{"compound": "cubic RhFe4Cr", "space_group": "F-43m", "system": "neutral Fe-on-Rh antisite defect (Fe_Rh), 24-atom supercell, elemental reference states", "method": "DFT-LDA", "remark": "doubtful: it includes the strain energy of another functional's geometry", "formation energy [eV]": 0.65}
{"compound": "(010) monoclinic HfLi2K2Se4 surface", "space_group": "C2/m", "system": "slab thickness = 8.0 Å", "method": "HSE06 hybrid DFT", "calculated band gap [eV]": 2.53}
{"compound": "(001) orthorhombic CuZr2Si4 surface", "space_group": "Cmcm", "system": "slab thickness = 3.7 Å", "method": "DFT-LDA", "remark": "doubtful: it includes the strain energy of another functional's geometry", "surface energy [J/m²]": 1.80}
{"compound": "orthorhombic BiSF", "space_group": "Pnma", "system": "2D sheet, 2 monolayers", "method": "r2SCAN+D3(BJ)", "electron effective mass [electron masses]": 0.35}